We ran r2SCAN on a Mo_Hf center in cubic HfPdCuGa in F-43m (1 in 8) and found that its a is 6.250 Å, its avg. dopant–NN distance (8 neighbors) is 2.657 Å and its volumetric strain based on volume per atom is -1.038 %.
When a Sn_Al center (next to 6 C) in rhombohedral Al₂CO in R-3m (1 in 16) is calculated with r2SCAN, the a is 3.092 Å, the c-axis length is 29.71 Å, the avg. dopant–NN distance (6 neighbors) is 2.284 Å and the volumetric strain based on volume per atom is 3.834 %.
We ran r2SCAN on a Cd_Al center (6-fold site) in rhombohedral CaY₂Cu₂Al₇ in R-3m (1 in 28) and found that its a is 5.527 Å, its c-axis length is 25.42 Å, its avg. dopant–NN distance (6 neighbors) is 2.802 Å and its volumetric strain based on volume per atom is 0.651 %.
When a Sb_P center (site 2 of 3) in tetragonal Y₂RuNi₃P₄ in P-4m2 (1 in 16) is calculated with r2SCAN, the a is 3.993 Å, the c-axis length is 9.292 Å, the avg. dopant–NN distance (4 neighbors) is 2.424 Å and the volumetric strain based on volume per atom is 2.056 %.
When tetragonal Mn₅FeCo₄ in P4/mmm is calculated with r2SCAN (remark: doubtful), the a is 2.852 Å, the c-axis length is 14.26 Å, the density ρ is 8.108 g/cm3, the mean nearest-neighbour distance is 2.466 Å and the mean interatomic distance between iron and its 8 nearest neighbouring atoms is 2.492 Å.
We ran r2SCAN on tetragonal Ga₅Al₂Sb₇ in I-4m2 and found that its a is 4.358 Å and its c-axis length is 42.80 Å.
When tetragonal Ta₂Pt₉In in P4/mmm is calculated with r2SCAN, the a is 3.981 Å and the c-axis length is 12.00 Å.
When O substituting for F (3-fold site) in Rb3LuF6 in C2/m (1 in 18) is calculated with HSE06, the a is 11.43 Å, the b lattice parameter is 6.650 Å, the c-axis length is 6.712 Å, the mean distance between the dopant and the closest atom is 2.255 Å and the volumetric strain based on volume per atom is 0.440 %.
We ran HSE06 on rhombohedral RbK₂BiI₆ in R3 and found that its a is 8.784 Å and its c-axis length is 22.95 Å.
We ran r2SCAN on monoclinic K₃GeSe₃ in C2/m and found that its a is 9.088 Å, its b lattice parameter is 12.90 Å and its c-axis length is 8.470 Å.
We ran rVV10 on a S_As center in triclinic As₂Te₃ in P-1 (1 in 14) and found that its a is 4.173 Å, its b lattice parameter is 4.251 Å, its c-axis length is 9.941 Å, its avg. dopant–NN distance (6 neighbors) is 3.103 Å and its volumetric strain based on volume per atom is 0.246 %.
We ran r2SCAN on orthorhombic BiSb₃Te₆ in Imm2 and found that its a is 4.418 Å, its b lattice parameter is 6.371 Å, its c-axis length is 23.07 Å, its density ρ is 6.852 g/cm3, its mean nearest-neighbour distance is 3.083 Å and its min. internuclear distance is 3.004 Å.
We ran r2SCAN on Sr2Ag4SbAs3 in P-4m2 and found that its a is 4.464 Å and its c-axis length is 11.64 Å.
We ran r2SCAN on an Y_Nb center in ζ-Nb₂O₅ (25% Y) and found that its a is 13.23 Å, its b lattice parameter is 5.035 Å, its c-axis length is 5.780 Å, its avg. dopant–NN distance (6 neighbors) is 2.250 Å and its volumetric strain based on volume per atom is 9.835 %.
When Be substituting for Zn in wurtzite ZnO in P63mc (1 in 18) is calculated with r2SCAN, the a is 3.209 Å, the c-axis length is 5.180 Å, the avg. dopant–NN distance (4 neighbors) is 1.704 Å and the volumetric strain based on volume per atom is -2.808 %.
We ran r2SCAN on IrRh2Ni2Al5 in R3m and found that its a is 4.159 Å, its c-axis length is 25.56 Å, its density ρ is 8.462 g/cm3, its mean nearest-neighbour distance is 2.510 Å and its min. internuclear distance is 2.482 Å.